Computed values

[r2SCAN+rVV10] K2VF7 in Pmmn, #59: average volume per atom = 15 Å³ per atom